First-principles data

PBEsol on HSE06 geometries run on diamond cubic Si (space group Fd-3m), Te on Si's site next to Zn on Si's site, charge +1, spin 1/2, about Cs symmetry, nucleus: Te with 3 Si at 2.58 to 2.59 Å and 1 Zn at 2.69 Å, part of the defect, 3.94 Å from the atom with the most spin (remark: probably depends on the cell's size) finished: Voronoi spin population of the atom = 0.005 electrons
DD-PBE0 on HSE06 geometries run on monoclinic ZrO2, (F_i–Ge_Zr) defect complex, 0 charge state, S = 1/2, symmetry close to C1 (remark: a lower, rearranged state exists) finished: total fluorine spin population = 0.00 electrons, total germanium spin population = 0.00 electrons, total oxygen spin population = 1.04 electrons, total zirconium spin population = -0.04 electrons
r2SCAN with HSE06 band edges run on MgZn3Se4 (space group P-43m), Zr on Zn's site, an ordered alloy, with the pure elements as reservoirs (remark: not checked against measurements) finished: formation energy (E_F = E_g/2) = -0.21 eV, stable charge state q at midgap E_F = 2 e
PBEsol on HSE06 geometries run on amorphous SiO2 on amorphous InGaZnO4, interstitial O (charge 0; 1.7 Å into the amorphous InGaZnO4 from the interface; nearest its centre are O at 0.0 Å, O at 1.4 Å and Ga at 1.9 Å) in a stack (remark: atoms' shifts narrowly missed their lab check; one small model of the interface) finished: initial-state ΔBE(Si 2p) due to the defect (avg. of 2 atoms, 3.8 Å from defect center) = -0.03 eV, initial-state O 1s binding energy shift due to the defect, for a single atom 3.8 Å from the defect centre = -0.02 eV
DD-RSH-CAM run on Ge4Se3S (space group P-1), Rh_Ge, ordered alloy, host site 2i (neighbors: 1 × S, 2 × Se, ⟨d⟩ = 2.53 Å) (remark: a lower state may be missing) finished: ZPL position for hole capture by a center of charge -1 = 0.78 eV, lattice reorganization energy λ (h⁺ capture, initial q = -1) = 0.28 eV, ⟨ħω⟩ (h⁺ capture, initial q = -1) = 18 meV, lower bound on the Huang–Rhys factor S for hole capture in charge state -1 = 15.7, classical barrier height E_b for nonradiative h⁺ capture at q = -1 = 0.23 eV, emission peak energy for radiative hole capture in charge state -1 = 0.50 eV
RPBE//rev-vdW-DF2 run on atomic Ru adlayer on Al/Ru-terminated RuAl(110), slab area 1.01 × 10⁻¹⁴ cm² per cell (remark: not checked against measurements) finished: mean energy of formation per adsorbate from Ru(s) at 1.0 per nm² = 1.42 eV, mean energy of formation per adsorbate from Ru(s) at 15.8 per nm² = 0.39 eV, mean energy of formation per adsorbate from Ru(s) at 16.8 per nm² = 0.40 eV
rev-vdW-DF2 run on α-cristobalite SiO2(101) surface with 4.9 single silanol groups per nm², band of the Si-O stretch of OH bonded to Hf and Si (one mode per cell) at the reacting site after the step Ge-O-H* + Hf(NMe2)4 → Ge-O-Hf(NMe2)3* + HNMe2 (earlier: GeCl4 binds at O-H and loses Cl as HCl, then H2O replaces the grafted group's Cl with OH, releasing HCl (three times)), computational cell 1.6 nm² in area (remark: not checked against measurements; the product may have lower forms) finished: IR intensity per cell with the field normal to the surface = 130 km/mol
ωB97M-V/SMD//B3LYP-D4 run on TS1 for H3PO4-assisted Si–N hydrolysis of Si(OH)3-NHSiF3 (Si3N4 cluster model) in water, 3 further explicit waters, etchant at 1 mol/L, associative path; at this point: Si-O forms and H transfer finished: Wiberg bond index of the Si–N bond to the leaving group = 0.49, net atomic charge of the silicon centre from intrinsic atomic orbitals = 1.85 e, net atomic charge of the leaving N from IAO population analysis = -1.10 e, Wiberg bond index (WBI) for the incipient Si–O bond = 0.41
harmonic transition-state theory on optB88-vdW//rev-vdW-DF2 run on reaction Ru(Me-amd)2(CO)2* → Ru(Me-amd)2(CO)* + CO* on Ru(0001) precovered with 5.0 H per nm², 1.59 nm² cell, Me-amd: N,N'-dimethylacetamidinate (remark: the same calculation in rev-vdW-DF2 missed its lab check on clean surfaces' barriers; the search may have missed a lower arrangement of the layer; may be too fast, as any rise to the separated fragments isn't counted) finished: lg(k_fwd/s⁻¹) at 200 °C = 10.7, lg(k_fwd/s⁻¹) at 300 °C = 11.2, lg(k_fwd/s⁻¹) at 400 °C = 11.6
DD-PBE0 on HSE06 geometries run on wurtzite AlN (space group P63mc), B on Al's site next to Ge on Al's site, charge 0, spin 1/2, about C1 symmetry, nucleus: Al with 4 N at 1.88 to 1.90 Å, 6.12 Å from the atom with the most spin (remark: this charge is never the stable one) finished: ²⁷Al quadrupolar coupling constant = 2.18 MHz, Voronoi spin population of the atom = 0.012 electrons
r2SCAN+rVV10//rev-vdW-DF2 run on Ir(acac)(CO)2 on Ir(211) pre-covered with 4.4 Al atoms per nm², 1.82 nm² cell, acac: acetylacetonate (remark: the same calculation in rev-vdW-DF2 missed its lab check on clean surfaces; an adsorbed state may be short-lived) finished: adsorption energy, with more negative values meaning stronger binding = -4.59 eV, shift in adsorption energy vs. the clean surface (positive if weaker) = 0.51 eV
HSE06 ΔSCF on r2SCAN+rVV10 geometries run on fluorinated monoclinic HfO2(-111) surface (18.3 F/nm²), surface Hf atom (bonded to 4 F and 4 O; 2.2 Å below the adsorbate-free surface's top heavy atom) beside intact adsorbed dicobalt hexacarbonyl tert-butylacetylene, θ = 0.76 nm⁻² (remark: its lab check passed, but had no case like this; the surface is metastable, as it has a lower form; a bond of the surface opens; less sure, as electrons probably drifted into a level that the hole pulls down; less sure for a transition metal in a compound) finished: Hf 4f7/2 core-level shift with respect to the substrate line = 0.98 eV
HSE06 ΔSCF run on SiO2 on the polar faces of 4H-SiC (model 4), C atom (bonded to 2 H at 1.09 to 1.10 Å and 2 C at 1.61 Å; bonded to the added H; 0.5 Å into the 4H-SiC from the interface at the Si face (0001) of 4H-SiC) at a regular C-C bond with added 2 H (charge 0; 0.6 Å into the 4H-SiC from the interface at the Si face (0001) of 4H-SiC) in a stack (remark: atoms' shifts narrowly missed their lab check; one small model of the interface; the named bond stays whole, and another breaks) finished: ΔBE (C 1s, same atom, with defect minus without) = -0.48 eV
PBEsol on rescaled r2SCAN geometries run on Ru2Al3 (space group I4/mmm) (remark: not checked against measurements) finished: bulk ballistic conductance per unit area along [1-1-1] at room temperature = 0.331 ×10¹⁵ S/m²
transition-state theory on r2SCAN+rVV10 run on amorphous GeSe2, reaction Ge-Se + HF → Ge-F + H-Se of one molecule with one Ge-Se bond, at one 2.4 Å bond picked for a low product, with the attacked Ge bonded to 4 Se, and the leaving Se to 2 Ge at an angle of 79° to the bond (remark: not checked against measurements; a learned potential made the glass; may be several orders of magnitude too high; the highest of 2 saddles; no tunnelling or back reaction) finished: log10 of the rate constant in s⁻¹ from the pre-reaction complex at 25 °C = -6.0, log10 per-bond rate (s⁻¹, equilibrated with 1 bar of gas, 25 °C) = -6.4
r2SCAN+rVV10 run on phosphosilicate glass (PSG) with P:Si = 1:8 (Si32P4O74 model), reaction P-O + CH3OH → P-OCH3 + H-O of one molecule with one P-O bond, at one 1.58 Å bond of the attacked PO4 unit, selected for low transition-state energy, the leaving O bridging 1 P and 1 Si at an angle of 137° (remark: the glass is a bond-switching model; other bonds change too; the highest of 2 saddles; the H passes by way of another atom; rough, as the saddle's unstable mode wasn't resolved; a higher saddle may lie on the way) finished: ZPE correction to the barrier measured from the separated reactants (free gas and empty glass) = 0.07 eV
RPBE//rev-vdW-DF2 run on CH3CHCHC adsorbed on Mo/Si-terminated tetragonal MoSi2(110) (remark: the same calculation in rev-vdW-DF2 missed its lab check) finished: ΔE_f [CH4(g)/H2(g) reference] = 4.17 eV
r2SCAN meta-GGA run on amorphous In-Zn-O with In:Zn = 1:2, O atom (bonded to 2 In and 2 Zn; 3.60 Å from the defect) at interstitial H (charge +1; as a hydroxyl; nearest metals Zn at 2.4 Å, Zn at 2.4 Å, Zn at 2.5 Å, Zn at 2.6 Å and In at 2.8 Å) (remark: not checked against measurements; a learned potential made the glass; without the cell's charged background, about 0.2 eV higher per unit of positive charge; with the core hole its sign may differ) finished: initial-state O 1s core-level shift (CLS) from the mean O binding energy in the defect-free film = 0.14 eV, initial-state O 1s core-level binding energy shift relative to the same atom in the defect-free structure = 0.11 eV
r2SCAN meta-GGA run on anatase TiO2, Cr_Ti, spin state with total moment 2 μB for defect charge 0 and 3 μB for defect charge -1 (remark: the host also self-traps holes; such energies were too low in their lab check) finished: vertical photoluminescence energy for hole capture at charge -1 = 0.59 eV, vertical optical ionization energy, hole to the valence band, initial charge state 0 = 2.41 eV
HSE06 (relaxed in HSE06) run on nitrogen substituting for oxygen in amorphous indium gallium zinc oxide (In:Ga:Zn = 2:2:1), on a threefold-coordinated O site with Ga (1.85, 1.86 Å) and In (2.25 Å) neighbors in the pristine host (remark: a learned potential made the glass; not checked against measurements, and a related check on crystals missed; one site in one model; includes a lasting rearrangement of the glass) finished: effective correlation energy U = -0.02 eV
LAK on r2SCAN geometries run on amorphous In-Zn-O with In:Zn = 1:5, Zn atom (bonded to 4 O; to 5 O without the defect; 2.34 Å from the defect) at an O vacancy holding one H (charge +1; as H on metal; the missing O was bonded to 2 In and 2 Zn; nearest metals Zn at 2.0 Å, In at 2.2 Å, Zn at 2.3 Å, In at 2.4 Å and In at 2.8 Å) (remark: such values missed their lab check; a learned potential made the glass) finished: electric quadrupole interaction constant C_Q(⁶⁷Zn) = 16.2 MHz
r2SCAN on r2SCAN+rVV10 geometries run on glassy Zr2Al2O7, reaction Zr-O + H2 → Zr-H + H-O of one molecule with one Zr-O bond, one representative scissile bond (2.16 Å), attacked Zr centre bound to 6 O, leaving-group O bound to 1 Al and 2 Zr at 117° and 125° to the scissile bond (remark: barely checked against measurements; a learned potential made the glass; other bonds change too; probably about 0.2 eV too low, to judge by coupled cluster on molecules; the search is unsure in glasses with a metal; the attacked bond doesn't fully break) finished: ΔE‡ (relative to the separated gas molecule and glass) = 2.54 eV, activation energy relative to the molecule's lowest-energy state next to the bond = 1.58 eV
r2SCAN meta-GGA run on InAlP2 (space group P-4m2), Ir_Al (remark: the spin is unsure; a lower state may be missing) finished: number of unpaired spins in charge state +1 = 1, local magnetic moment on the Ir atom in charge state +1, within its PAW sphere = 0.34 Bohr magnetons
PBEsol on HSE06 geometries run on corundum (Al2O3), (Zn_Al–N_O) defect complex, charge -1, spin 1/2, about C1 symmetry, nucleus: Zn with 5 O at 1.94 to 2.19 Å and 1 N at 2.20 Å, part of the defect, 2.2 Å from the atom with the most spin finished: quadrupole coupling constant of ⁶⁷Zn = 14.9 MHz, Voronoi spin population of the atom = 0.066 electrons